r2SCAN meta-GGA run on DySCl (P21/c) finished: hole effective mass along [001] = 0.34 m0, mh* along b = 3.2 m0
r2SCAN meta-GGA run on tetragonal magnesium iridium gallium silicide Mg2Ir5GaSi2 (No. 127) finished: reflectance (λ = 450 nm) = 47 %, reflectance (λ = 550 nm) = 55 %, reflectance (λ = 633 nm) = 56 %, reflectance (λ = 650 nm) = 56 %
r2SCAN+rVV10 run on orthorhombic Ca-Sn-Bi compound Ca2SnBi5 (No. 65) (remark: metallic, and in good metals electrons carry most of the heat) finished: K/G = 5.65, P-wave velocity VP = 2.68 km/s, sound velocity vT (shear mode) = 1.02 km/s, average sound velocity = 1.15 km/s, characteristic Debye temperature Θ = 111 K, minimum lattice contribution to the thermal conductivity = 0.27 W/mK
r2SCAN+U run on triclinic lithium thallium nickel oxide LiTl4Ni4O12 (No. 1) finished: distance to the convex hull = 128 meV atom⁻¹, density = 9.17 g/cm³, heat of formation with spin-orbit effects included = -0.917 eV per atom
r2SCAN meta-GGA run on orthorhombic Pd-Cu-Au compound PdCu4Au3 (No. 51) finished: colour parameter L* = 84, a* = 0.00, yellowness (b*) = 7, C* value in CIELAB color space = 7
r2SCAN meta-GGA run on cubic Ni-Pd-In compound NiPdIn2 (No. 225) finished: per-atom electron population of the occupied In(5p) states = 2.2, centroid of the occupied In 5p PDOS (EF = 0) = -4.02 eV
r2SCAN meta-GGA run on hexagonal Yb-Cd-Sn compound YbCdSn (No. 189) finished: mean Bader effective charge QB of Yb = 1.33 e, mean Bader effective charge QB of Cd = -0.17 e, mean Bader effective charge QB of Sn = -1.15 e
r2SCAN+U run on triclinic Yb2Co(SO4)2(TeO3)2 (No. 2) finished: density of states effective mass for electrons = 12 m0, effective density of states at the conduction band edge at 300 K = 1e+21 cm^-3, separation between the lowest conduction band and the next one of the same spin = 0.00 eV, energy of the opposite-spin conduction band minimum above the CBM = 3.37 eV, hole mass = 9.5 m0, valence-band density-of-states effective mass = 6.2 m0
r2SCAN meta-GGA run on Ce2Co3Si5 (Ibam) finished: per-atom electron population of the occupied Ce(5d) states = 2.7, centroid of the occupied Ce 5d PDOS (EF = 0) = -3.12 eV, per-atom electron population of the occupied Ce(4f) states = 1.0, centroid of the occupied Ce 4f PDOS (EF = 0) = -0.93 eV, per-atom electron population of the occupied Co(3d) states = 8.0, centroid of the occupied Co 3d PDOS (EF = 0) = -1.92 eV
r2SCAN shifted to the HSE06 gap run on orthorhombic Dy2GeTaN5 (No. 36) (remark: 4f levels left out) finished: computed absorption onset relative to the band gap = 0.52 eV, direct absorption onset at α = 10 μm⁻¹ = 2.71 eV, α at 589 nm (direct transitions only) = 4.8 per μm, ideal solar cell efficiency η (thickness L = 0.5 μm, direct absorption) = 19.9 %
r2SCAN meta-GGA run on monoclinic potassium plutonium osmium oxide K2PuOs3O12 (No. 5) finished: atomic volume = 15.2 Å³ per atom
r2SCAN+SOC run on tetragonal copper manganese tin telluride Cu2MnSnTe4 (No. 121) finished: magnetocrystalline anisotropy energy per unit volume = 0.11 MJ/m³, MAE = 0.16 meV per magnetic atom